{"compound": "RbSO3Br", "space_group": "P-3m1", "method": "DFT-r2SCAN", "volume per atom [Å³/atom]": 29.6}
{"compound": "LiSc(CN2)2", "space_group": "P2/m", "method": "r2SCAN+rVV10", "volume per atom [Å³/atom]": 11.1}